DFT results

At the r2SCAN level, interstitial C at the asymmetric 22° grain boundary (10 -9 -1 7)/(5 -11 6 7) in hcp Ru (site ranked 3 of 101 from the most stable by a learned potential, 0.84 solute atoms per nm²) (remark: not checked against measurements) shows a segregation energy vs. lowest-energy bulk site in Ru (E_seg < 0: bound) of -1.74 eV.